Q³ α-cristobalite SiO₂(101) surface (4.9 SiOH nm⁻²), band of the antisymmetric Si-O stretch of O bonded to two Si (one mode per cell) at the reacting site after the step O-H* + SiMe3(NMe2) → O-SiMe3* + HNMe2, in-plane cell area of 1.6 nm²; rev-vdW-DF2 (remark: not checked against measurements; the product may have lower forms); infrared band strength per cell for out-of-plane polarisation 310 km/mol